formula  space group  system  theory  remark  result  expt.
ZnTiN2  I-42d  +4.5% biaxial strain in the (001) plane  r²SCAN  -  average volume per atom 12.3 A^3/atom  -
B2CS  I-42d  -  RPA@r2SCAN  -  E_form -0.33 eV/atom  -
ScAlN2  C2/m, No. 12  -  TM  -  theoretical direct band gap 1.758 eV  -
Cu3O  P-31m  at 3 GPa  HSE  -  lowest q = 0 optical phonon frequency ν_opt (minus sign if imaginary) 105.5 1/cm  -
B2 CoHf  -  -  r²SCAN  not the ground state  ρ 12.37 g/cm3; unit cell dimension a 3.170 Å; average nearest-neighbor distance at the 8-coordinate Hf site 2.746 Å  a = 3.165 Å (primitive cubic, powder, mechanically alloyed)
La3As2Te  Immm, No. 71  -  r²SCAN  without LO-TO splitting  highest optical phonon frequency at Γ 170 1/cm  -
Co4Sb4TeSe3  R3  -  HSE  -  max. Γ phonon freq. (computed cell) 302.7 1/cm  -
KInO2  P63/mmc, No. 194  -  HSE  -  bulk modulus B0 99 GPa  -
3R beta-CuCNS  R3m, No. 160  -1% uniaxial strain along [11-20]  HSE  -  theoretical bandgap energy 3.40 eV  CuCNS (β, R3m): optical gap = 3.6 eV (p-type, absorption edge at 345 nm, diffuse reflectance)
InGa3P3Sb  Pm, No. 6  +6.75% shear strain between [010] and [100]  HSE  -  theoretical bandgap energy 0.44 eV  -
AuAsS  Pnma  -  PET-OMAD-S (machine-learned potential)  -  average volume per atom 22.4 A^3/atom  -
Pb3SSe2  I4/mmm, No. 139  -  optB86b-vdW  -  average volume per atom 28.2 A^3/atom  -